## borophosphosilicate glass (Si<sub>28</sub>B<sub>6</sub>P<sub>4</sub>O<sub>75</sub>, B:P:Si = 3:2:14), reaction Si-O + HCl → Si-Cl + H-O of one molecule with one Si-O bond, at one 1.62 Å bond picked for a low transition state, with the attacked Si bonded to 4 O, and the leaving O to 2 Si at an angle of 137° to the bond
PBE0-D3(BJ) on r2SCAN+rVV10 geometries results
remark: barely checked against measurements; the glass is a bond-switching model; probably about 0.2 eV too low, to judge by coupled cluster on molecules; a higher saddle may lie on the way
energy of the activated complex relative to the free gas and the bare glass: 0.82 eV
activation energy relative to the molecule's lowest-energy state next to the bond: 1.37 eV

## Rh adatom on Nb(110)
transition-state theory on RPBE with r2SCAN+rVV10's prefactor results
remark: the same calculation in r2SCAN+rVV10 missed its lab check on barriers
per-path rate constant for hopping in the lowest-barrier direction at 25 °C: 15000 s⁻¹
per-path rate constant for hopping in the lowest-barrier direction at 100 °C: 590000 s⁻¹
per-path rate constant for hopping in the lowest-barrier direction at 250 °C: 4e+07 s⁻¹
per-path rate constant for hopping in the lowest-barrier direction at 400 °C: 4.1e+08 s⁻¹

## beta-Si<sub>3</sub>N<sub>4</sub>, Tc substitutional on Si, charge -2, spin 1/2, about C1 symmetry, nucleus: Si with 4 N at 1.65 to 1.76 Å, 3.03 Å from the atom with the most spin
r2SCAN on HSE06 geometries results
N↑ − N↓ in the atom's Voronoi cell: 0.017 electrons

## amorphous oxide of Ga and Zn in the atomic ratio 2:1, O atom (bonded to 1 Ga and 2 Zn; 2.57 Å from the defect) at an O vacancy holding two H (charge 0; as two H on metals; the missing O was bonded to 2 Ga and 1 Zn; nearest metals Ga at 1.7 Å, Zn at 1.8 Å, Ga at 2.1 Å, Ga at 3.0 Å and Ga at 3.3 Å)
r2SCAN meta-GGA results
remark: not checked against measurements; a learned potential made the glass; with the core hole its sign may differ
ΔE<sub>B</sub>(O 1s, initial state) with respect to the pristine-film O average: -1.05 eV
initial-state O 1s core-level shift (CLS) from the same atom's binding energy in the pristine structure: -0.41 eV

## layered hexagonal (held flat) AlN with Ca on 8.33% of the cation sites and Zr on 8.33% of the cation sites, clamped to the wurtzite phase's (0001) plane at +1% biaxial strain, one quasi-random Al40Ca4Zr4N48 cell
r2SCAN+rVV10 results
remark: not checked against measurements
cell parameter a: 3.239 Å
lattice parameter c: 4.503 Å

## InAl3As4 (P-43m), Bi on Al's site, an ordered alloy
DD-RSH-CAM results
zero-phonon line for electron capture in charge state +1: 1.23 eV
relaxation energy for electron capture in charge state +1: 0.13 eV
average phonon energy for electron capture in charge state +1: 33 meV
lower bound on the Huang–Rhys factor S for electron capture in charge state +1: 3.9
classical energy barrier to non-radiative electron capture by the defect in charge state +1: 2.40 eV
peak emission energy E<sub>em</sub> for electron capture at charge +1 (if radiative): 1.11 eV

## solid Li2Pb2(OtBu)6, molecular crystal, space group P21/c, 2 formula units per primitive cell
rev-vdW-DF2 results
minimum intermolecular Pb–Pb distance: 4.19 Å

## TiN(001)–amorphous HfO<sub>2</sub>–TiN(001) junction, O atom (bonded to 3 Hf at 2.01 to 2.20 Å; 3.1 Å from the defect's centre; 4.3 Å into the amorphous HfO2 from the electrode's outer plane) at interstitial N (2.2 Å into the amorphous HfO2 from the electrode's outer plane) in a stack
r2SCAN ΔSCF results
remark: atoms' shifts narrowly missed their lab check; one small model of the interface; the stack has a lower, rebuilt form; includes a wider rearrangement of the stack; the oxide's binding energies are probably too high
Fermi-level-referenced O 1s binding energy (calibrated with one measured line): 530.44 eV